First-principles data

r2SCAN+rVV10 on rev-vdW-DF2 geometries gives an ordered monolayer of the carboxylic acid C5H10O2 (R-COOH → RCOO* + ½ H2, R = butyl) on unmodified nickel (111) (packing density 5.5 molecules/nm², 2 per supercell) (remark: not checked against measurements; uncertain by about 0.2 μB) an adsorbate-induced shift in the spin moment of the FM slab of 0.0 μB per molecule.